Computed values

r2SCAN+rVV10 with HSE06 band edges gives a CuAlTe₂(001)/HfSiO₄(110) junction a valence-band offset (film minus the substrate) of 3.52 eV and a conduction-band offset (film minus the substrate) of -1.66 eV.

r2SCAN+rVV10 with HSE06 band edges gives Pm-3m K3OI(100) on P63mc GaN(11-20) a valence-band offset (film minus the substrate) of -0.608 eV and a conduction-band offset (film minus the substrate) of -1.45 eV.

r2SCAN+rVV10 with HSE06 band edges gives a Ba₂ZrS₄(001)/LaBO₃(101) junction a valence-band offset (film minus the substrate) of 1.96 eV and a conduction-band offset (film minus the substrate) of -3.41 eV.

r2SCAN+rVV10 with HSE06 band edges gives a BaSiN₂(010)/Si(100) junction, coincidence cell 2 a valence-band offset (film minus the substrate) of -0.277 eV and a conduction-band offset (film minus the substrate) of 2.74 eV.

r2SCAN+rVV10 with HSE06 band edges gives a SnO₂(101)/AgCoO₂(0001) junction a valence-band offset (film minus the substrate) of -1.52 eV and a conduction-band offset (film minus the substrate) of -1.46 eV.

r2SCAN+rVV10 with HSE06 band edges gives a Ba₂PbO₄(001)/NbRuSb(100) junction a valence-band offset (film minus the substrate) of -2.07 eV and a conduction-band offset (film minus the substrate) of -0.653 eV.

r2SCAN+rVV10 with HSE06 band edges gives an YF₃(101)/BiI₃(0001) junction a valence-band offset (film minus the substrate) of -4.25 eV and a conduction-band offset (film minus the substrate) of 4.06 eV.

r2SCAN+rVV10 with HSE06 band edges gives a SnO₂(110)/Ca₃SiO(100) junction a valence-band offset (film minus the substrate) of -3.81 eV and a conduction-band offset (film minus the substrate) of -1.51 eV.